First-principles data

| Compound | Symmetry | System | Functional | Remark | Result |
|---|---|---|---|---|---|
| Cs3B6H12Se4Br | P63mc | antisite B on the Se sublattice, on the 6c site with fractional coordinates (0.23, 0.77, 0.6) | r²SCAN with HSE06 band edges | - | (1-/0) level relative to the valence band maximum 3.37 eV; (1-/0) level's depth below the conduction band minimum 2.25 eV |
| Ba4La3F17 | P1 | substitutional Mg on the La site, Wyckoff position 1a (0.34, 0.21, 0.91) | HSE06 | - | (0/1+) level relative to the valence band maximum 0.13 eV; (0/1+) level's depth below the conduction band minimum 8.15 eV; (1-/0) level relative to the valence band maximum 0.93 eV; (1-/0) level's depth below the conduction band minimum 7.34 eV |
| BaSi2O5 | Pnma | interstitial H | HSE06 | - | (1-/1+) level relative to the valence band maximum 4.49 eV; (1-/1+) level's depth below the conduction band minimum 2.12 eV |
| Sr2NbN3 | C2/c | N self-interstitial | r²SCAN with HSE06 band edges | further charges may be stable | (1+/3+) level relative to the valence band maximum 0.34 eV; (1+/3+) level's depth below the conduction band minimum 3.02 eV; (0/1+) level relative to the valence band maximum 1.10 eV; (0/1+) level's depth below the conduction band minimum 2.26 eV; (1-/0) level relative to the valence band maximum 2.25 eV; (1-/0) level's depth below the conduction band minimum 1.11 eV |
| K2LiAlP2 | Ibam | P self-interstitial | HSE06 | - | (0/1+) level relative to the valence band maximum 1.08 eV; (0/1+) level's depth below the conduction band minimum 1.57 eV; (1-/0) level relative to the valence band maximum 1.14 eV; (1-/0) level's depth below the conduction band minimum 1.50 eV |
| MgHfN2 | I41/amd | Li on Mg's site | DD-RSH-CAM | - | (1-/0) level relative to the valence band maximum 0.00 eV; (1-/0) level's depth below the conduction band minimum 2.01 eV |
| Cu4CdZnSn2S8 | P-42m | Al on Zn's site | r²SCAN with HSE06 band edges | - | (0/1+) level relative to the valence band maximum 1.12 eV; (0/1+) level's depth below the conduction band minimum 0.01 eV |
| stibnite Sb2S3 | Pnma | interstitial H | HSE06 | - | (1-/1+) level relative to the valence band maximum 1.37 eV; (1-/1+) level's depth below the conduction band minimum 0.46 eV |
| SbPO4 | P21/m | N on O's site, site 2e at 0.83 0.25 0.33 | HSE06 | - | (0/1+) level relative to the valence band maximum 0.14 eV; (0/1+) level's depth below the conduction band minimum 5.32 eV; (1-/0) level relative to the valence band maximum 1.47 eV; (1-/0) level's depth below the conduction band minimum 3.99 eV |
| quartz (SiO2) | P3221 | pair made of substitutional Zr on the Si site and substitutional C on the Si site | PBE0 | C_Si–Zr_Si(-2) has rearranged away from the named sites; the host may rearrange around C_Si–Zr_Si(-2) | (2-/1-) level relative to the valence band maximum 7.14 eV |
| Sr3CaO4 | Cmmm | Ca vacancy | r²SCAN with HSE06 band edges | - | (2-/1-) level relative to the valence band maximum 1.46 eV; (2-/1-) level's depth below the conduction band minimum 3.36 eV |
| Cu2ZnGeSe2S2 | Pmn21 | substitutional Ho on the Cu site | HSE06 | further charges may be stable; 4f levels left out | (0/2+) level relative to the valence band maximum 1.10 eV; (0/2+) level's depth below the conduction band minimum 0.35 eV |
| Y(CN2)F | P21/m | F self-interstitial | r²SCAN with HSE06 band edges | further charges may be stable | (1-/0) level relative to the valence band maximum 1.15 eV; (1-/0) level's depth below the conduction band minimum 3.41 eV |
| InGa7O12 | P-1 | N on O's site, site 2i at 0.46 0.19 0.97 | r²SCAN with HSE06 band edges | - | (0/1+) level relative to the valence band maximum 1.10 eV; (0/1+) level's depth below the conduction band minimum 2.83 eV; (1-/0) level relative to the valence band maximum 1.76 eV; (1-/0) level's depth below the conduction band minimum 2.18 eV |
| CaBi2Ta2O9 | Cmc21 | Bi vacancy | r²SCAN with HSE06 band edges | further charges may be stable | (2+/3+) level relative to the valence band maximum 0.69 eV; (2+/3+) level's depth below the conduction band minimum 3.56 eV; (1+/2+) level relative to the valence band maximum 1.11 eV; (1+/2+) level's depth below the conduction band minimum 3.14 eV; (3-/1+) level relative to the valence band maximum 1.44 eV; (3-/1+) level's depth below the conduction band minimum 2.81 eV |
| Mg2SiO4 | Cmc21 | interstitial O | r²SCAN with HSE06 band edges | - | (0/2+) level relative to the valence band maximum 1.18 eV; (0/2+) level's depth below the conduction band minimum 5.56 eV; (1-/0) level relative to the valence band maximum 2.44 eV; (1-/0) level's depth below the conduction band minimum 4.31 eV; (2-/1-) level relative to the valence band maximum 3.87 eV; (2-/1-) level's depth below the conduction band minimum 2.88 eV |
| alpha-TiNI | - | substitutional O on the N site | r²SCAN+rVV10 with HSE06 band edges | - | (0/1+) level relative to the valence band maximum 0.54 eV; (0/1+) level's depth below the conduction band minimum 0.01 eV |
| AgMnO4 | P21/c | substitutional Sr on the Ag site | r²SCAN with HSE06 band edges | - | (0/1+) level relative to the valence band maximum 1.27 eV; (0/1+) level's depth below the conduction band minimum 0.17 eV |
| Ca4Si2O7F2 | P21/c | S on F's site, site 4e at 0.43 0.51 0.6 | HSE06 | further charges may be stable | (2+/3+) level relative to the valence band maximum 0.41 eV; (2+/3+) level's depth below the conduction band minimum 6.04 eV; (1+/2+) level relative to the valence band maximum 1.46 eV; (1+/2+) level's depth below the conduction band minimum 4.99 eV; (1-/1+) level relative to the valence band maximum 2.27 eV; (1-/1+) level's depth below the conduction band minimum 4.18 eV |
| orthorhombic-I ZrO2 | Pbca | interstitial O | DD-RSH-CAM | - | (2-/0) level relative to the valence band maximum 3.06 eV; (2-/0) level's depth below the conduction band minimum 3.24 eV |
| Cu6SnWSe8 | F-43m | substitutional Gd on the Cu site | HSE06 | further charges may be stable; 4f levels left out | (1+/2+) level relative to the valence band maximum 0.40 eV; (1+/2+) level's depth below the conduction band minimum 0.65 eV |
| ordered AgGaTe0.5Se1.5 | C2 | antisite Ga on the Ag sublattice | HSE06 | further charges may be stable | (0/2+) level relative to the valence band maximum 0.90 eV; (0/2+) level's depth below the conduction band minimum 0.47 eV |
| Ba2Si3O8 | P21/c | Al on Si's site, site 4e at 0.47 0.68 0.31 | r²SCAN with HSE06 band edges | - | (1-/0) level relative to the valence band maximum 1.25 eV; (1-/0) level's depth below the conduction band minimum 5.05 eV |
| α-HgS | - | substitutional N on the S site | HSE06 | further charges may be stable | (1+/2+) level relative to the valence band maximum 0.60 eV; (1+/2+) level's depth below the conduction band minimum 1.66 eV; (1-/1+) level relative to the valence band maximum 1.16 eV; (1-/1+) level's depth below the conduction band minimum 1.11 eV |